First-principles data

HSEsol run on rutile TiO2 (P42/mnm) finished: bulk modulus = 256 GPa [experiment: bulk modulus = 216 GPa (rutile, isothermal)]